{"formula": "amorphous Ta₂O₅ surface with an OH density of 4.7 nm⁻²", "case": "tricarbonyl(trimethylenemethane)ruthenium adsorbed on a full inhibitor layer of aniline (bound by aniline + OH* → C6H6N* + H2O; 3.9 per nm²), surface cell area 1.27 nm², p = 10 Pa", "xc": "transition-state theory on r2SCAN+rVV10", "remark": "not checked against measurements; one patch of a glass that a learned potential made; the slab has a lower form; with estimated vibrations", "log10 θeq of the intact molecule at 250 °C, neglecting reactions": -9.0}
{"formula": "clean Mo(110) surface", "case": "reaction Ru(C6H6)(chd) → Ru(C6H6)* + chd* (Ru(C6H6)(chd) = (benzene)(1,3-cyclohexadiene)ruthenium), lateral cell area: 1.12 nm²", "xc": "r2SCAN+rVV10", "remark": "this method missed its lab check on barriers; crowded by its periodic images; from a constrained structure, not a true saddle; the adsorbed molecule has a nearly broken bond", "Ea from the adsorbed state [eV]": 0.96}